| compound | functional | remark | valence offset (film less substrate) [eV] | conduction offset (film less substrate) [eV] |
|---|---|---|---|---|
| RbTmS2(0001) [R-3m] with an InSe(0001) [P-6m2] overlayer | r²SCAN+rVV10 with HSE06 band edges | 4f levels left out | -1.23 | -3.31 |